First-principles data

According to r2SCAN+rVV10, the reaction N-H* + MoCl5 → N-MoCl4* + HCl at a full inhibitor layer of methanesulfonic acid (bound by MeSO3H + NH2* → CH3SO3* + NH3; 3.4 per nm²) on amorphous Si3N4 with 4.3 NH2 and 4.3 NH per nm² (1.16 nm² cell) (remark: an unconfirmed saddle; one patch of a glass that a learned potential made; the slab has a lower form) has a transition-state Mo–N distance (reacting atoms) of 2.12 Å, a transition-state N–H distance (reacting atoms) of 1.31 Å, a transition-state Mo–Cl distance (reacting atoms) of 3.50 Å and a transition-state H–Cl distance (reacting atoms) of 1.57 Å.
According to r2SCAN+rVV10, the reaction Mo(NMe2)4 → Mo(NMe2)3* + NMe2* (Mo(NMe2)4 = tetrakis(dimethylamido)molybdenum) at a full inhibitor layer of (dimethylamino)trimethylsilane (bound by SiMe3(NMe2) → SiC5H14N* + ½ H2; 2.0 per nm²), less one molecule per cell, on clean (110) surface of tungsten (1.48 nm² supercell) has a transition-state Mo–N distance (reacting atoms) of 3.19 Å, a transition-state Mo–W distance (reacting atoms) of 2.84 Å and a transition-state N–W distance (reacting atoms) of 3.57 Å.